First-principles data

[RPBE] C2Ge2PbSi3 (space group Cm), -0.5% (001) biaxial strain: density of states within about 0.2 eV of the Fermi level = 0.230 states/eV per atom
[DFT-PBE] Mn-Co compound Mn7Co (space group Im-3m) (remark: doubtful): density of states within about 0.2 eV of the Fermi level = 1.507 states/eV per atom, spin polarisation near the Fermi level = 83.51 %, largest spin moment on one atom = 2.508 μB
[LAK] Co-Rh compound CoRh (space group P-6m2): density of states within about 0.2 eV of the Fermi level = 0.717 states/eV per atom, mean Fermi velocity = 4.725 10⁵ m/s, spin polarisation near the Fermi level = -50.27 %, largest spin moment on one atom = 2.171 μB
[DFT (LDA)] Zr2InB (zirconium indium boride) (space group P6_3/mmc), shear strain of +4.5% between the [11-20] and [1-100] directions: density of states within about 0.2 eV of the Fermi level = 0.740 states/eV per atom, energy relative to the unstrained cell = 7.165 meV/atom, shear stress = 2.574 GPa